First-principles data

We ran PET-OMat-S (machine-learned potential) on ordered Zr0.5Ti0.5O2 (space group P21212) (ε_biax = -1.5% in the (010) plane, all other strains zero) and found that its energy relative to the unstrained cell is 7.188 meV/atom and its mean in-plane stress, positive in tension is -6.871 GPa.